First-principles data

According to DD-PBE0 on HSE06 geometries, a defect pair of an Al atom occupying a Si lattice site and a B atom occupying a Si lattice site in zircon-type HfSiO4 (charge -1, spin 1/2, about Cs symmetry, nucleus: Hf with 8 O at 2.07 to 2.31 Å, 2.31 Å from the atom with the most spin) has a net unpaired spin inside the atomic Voronoi polyhedron of -0.007 electrons.